DFT results

A-type La₂O₃, F–Zr defect pair (F_O–Zr_La), charge -1, spin 1/2, on the O site with 6 La at a mean 2.73 Å, about C1 symmetry, nucleus: La with 7 O at 2.30 to 2.92 Å, 3.68 Å from the atom with the most spin by r2SCAN on HSE06 geometries (remark: the cell is far too small for this state; the isotropic part lacks core polarization) -> isotropic ¹³⁹La hyperfine coupling a 8.92 MHz, axial ¹³⁹La hyperfine coupling b (A∥ = a + 2b) 6.86 MHz